Calculations on the (100) surface of MnZn2N3 in Cmc21 (9.4 Å film) with GGA-PBEsol (remark: not the ground state) yield a density of states within about 0.2 eV of the Fermi level of 0.296 states/eV per atom, a spin polarisation near the Fermi level of -26.01 % and a largest spin moment on one atom of 1.356 μB. With HSE, we obtain for the (101̄0) surface of CaPt₂ in P6₃/mmc (13.9 Å film) a density of states within about 0.2 eV of the Fermi level of 0.481 states/eV per atom. Calculations on the (001) surface of WRu₁₂ in Im3̄ (3.6 Å film) with HISS yield a density of states within about 0.2 eV of the Fermi level of 0.572 states/eV per atom. Calculations on the (100) surface of Co₂PtNi in I4/mmm (5.4 Å film) with HSE12s (remark: doubtful: the cells may be in different spin or electronic states, so their differences needn't come from the stated change) yield a density of states within about 0.2 eV of the Fermi level of 0.275 states/eV per atom, a spin polarisation near the Fermi level of -22.87 % and a largest spin moment on one atom of 2.625 μB. With MS0, we obtain for La₃Ag₂Al₄ in C2/m a density of states within about 0.2 eV of the Fermi level of 0.624 states/eV per atom. Calculations on the (101̄0) surface of Zr₃Rh₂NiGa₃ in P6̄2m (6.2 Å film) with r²SCAN yield a density of states within about 0.2 eV of the Fermi level of 0.805 states/eV per atom. Calculations on the (010) surface of Fe₉Ge in C2/m (6.0 Å film) with HSE yield a density of states within about 0.2 eV of the Fermi level of 0.307 states/eV per atom, a spin polarisation near the Fermi level of -9.64 % and a largest spin moment on one atom of 3.235 μB. Calculations on the (001) surface of FePd₃Cu in Cmcm (5.8 Å film) with GGA-PBEsol yield a density of states within about 0.2 eV of the Fermi level of 0.803 states/eV per atom, a spin polarisation near the Fermi level of -65.38 % and a largest spin moment on one atom of 3.358 μB. With DFT-LDA, we obtain for the (112̄0) surface of Li₂UN₂ in P3̄m1 (8.6 Å film) a density of states within about 0.2 eV of the Fermi level of 1.069 states/eV per atom, a spin polarisation near the Fermi level of 47.71 % and a largest spin moment on one atom of 1.435 μB. With r2SCAN-L, we obtain for Ti₇Mn₂ in C2/m a density of states within about 0.2 eV of the Fermi level of 0.988 states/eV per atom. Calculations on the (100) surface of CoGe₂ in C2/m (14.4 Å film) with GGA-PBEsol yield a density of states within about 0.2 eV of the Fermi level of 0.536 states/eV per atom. With r2SCAN+SOC, we obtain for the (101̄1) surface of AlB2-type ZrB₂ (10.8 Å film) a density of states within about 0.2 eV of the Fermi level of 0.256 states/eV per atom.